compound & symmetry & system & functional & E$_{vac}$ − E$_{F}$ [eV] \\
\hline
Mn$_{6}$CoRu(1 3 1) surface & Cmmm & - & DFT (r2SCAN) & 4.0 \\
Nd$_{2}$Rh$_{2}$Pd$_{4}$B(1 1 1) surface & P4/mmm & - & DFT (r2SCAN) & 3.6 \\
Sc$_{6}$O$_{5}$(2 0 -1) surface & C2/m & - & DFT (r2SCAN) & 3.0 \\
Nb$_{3}$O(20-25) surface & R-3c & - & DFT (r2SCAN) & 3.7 \\
La$_{3}$ZnSi$_{3}$(0 2 1) surface & Cmcm & - & DFT (r2SCAN) & 2.5 \\
KPd$_{2}$Pb(0 0 1) surface & Pmmn & - & DFT (r2SCAN) & 2.3 \\
Co$_{2}$Be$_{3}$(0 2 1) surface & Cmcm & - & DFT (r2SCAN) & 4.5 \\
Ni$_{2}$In$_{3}$(10-10) surface & P-3m1 & without spin polarization & DFT (r2SCAN) & 4.3 \\
Cd$_{2}$Zn(3 1 0) surface & Fm-3m & - & DFT (r2SCAN) & 4.1 \\
ThCr2Si2-type SrPd$_{2}$Sb$_{2}$(1 0 2) surface & - & - & DFT (r2SCAN) & 3.6 \\
cubic NpPd$_{3}$(1 1 0) surface & - & - & DFT (r2SCAN) & 3.7 \\
SmSnBi(1 3 1) surface & Cmcm & - & r2SCAN+rVV10 & 4.0 \\
Sr$_{5}$Rh$_{14}$B$_{10}$(0 1 1) surface & Fmmm & - & DFT (r2SCAN) & 3.5 \\
V$_{2}$O$_{3}$(OH)$_{2}$(0 0 1) surface & C2/m & - & r2SCAN+rVV10 & 4.5 \\
Ti2WIn & Fm-3m & (110) surface & DFT (r2SCAN) & 4.6 \\
Ba2Al3Ge & Pmm2 & (010) surface & DFT (r2SCAN) & 2.4 \\
Cs$_{2}$HgAsBr$_{6}$(1 1 0) surface & Fm-3m & - & r2SCAN+rVV10 & 5.0 \\
La2Pt3Ge & R-3m & (01-15) surface & DFT (r2SCAN) & 2.8 \\
Hf$_{9}$Re$_{4}$As(11-20) surface & P6$_{3}$/mmc & - & DFT (r2SCAN) & 3.4 \\
ScZnAl$_{2}$(1 1 1) surface & P4/mmm & - & DFT (r2SCAN) & 4.1 \\
Pt3ZnB(01-12) surface & R-3m, #166 & - & DFT (r2SCAN) & 5.1 \\
Cu2Ag3 & P4/nmm & (103) surface & DFT (r2SCAN) & 4.3 \\
ThSe (thorium monoselenide) & P4/nmm & (0 0 1) face & DFT (r2SCAN) & 2.6 \\
W2OsB2 & Pnnm & (221) surface & DFT (r2SCAN) & 5.0 \\